We ran rev-vdW-DF2 on r²SCAN+rVV10 geometries on the reaction B-C + NH3 → B-NH2 + H-C of one molecule with one B-C bond in SiBCN glass (H atomic fraction 8%, model stoichiometry Si28B24N54C8H10) (local geometry of one 1.72 Å bond selected for an energetically low transition state: target B linked to 1 N and 2 C, outgoing C to 4 B with back bonds at 87°, 109° and 119° to the reacting bond) (remark: barely checked against measurements; the glass is a bond-switching model; this glass's gap and easiest reactions may be those of defects; probably about 0.2 eV too low, to judge by coupled cluster on molecules) and found that its barrier height ΔE‡ relative to the infinitely separated molecule and glass is 0.04 eV and its activation energy Ea from the lowest-energy pre-reaction state at the bond is 1.24 eV. When the transfer of one hydrogen atom from CH3CH2OH* to the surface, leaving CH2CH2OH*, on Ru(0001) initially covered with 1.9 EtCp groups/nm² (surface cell area 1.59 nm²) is calculated with harmonic transition-state theory on RPBE//rev-vdW-DF2 (remark: any barrier to entering the layer is left out), the log10 of the reactive sticking coefficient at 300 °C, neglecting site blocking by the layer is -21.2. We ran RPBE//rev-vdW-DF2 on the reaction Ir(acac)3(g) + Al(CH3)3(g) → IrAl(s) + 6 C2H4(g) + 6 CO(g) + 3 H2(g) (acac: acetylacetonate) (remark: this method missed its lab check, putting depositions too far uphill) and found that its ΔE_rxn (electronic) is 6.70 eV, its free energy change of the reaction at 200 °C, 1 bar of each gas is -3.82 eV, its free energy change of the reaction at 300 °C, 1 bar of each gas is -5.72 eV and its free energy change of the reaction at 400 °C, 1 bar of each gas is -7.62 eV. We ran r2SCAN meta-GGA on an Au_Si center in zinc-blende SiC (charge q = 0, 2S = 3) and found that its off-centre shift of gold relative to the lattice site is 0.00 Å.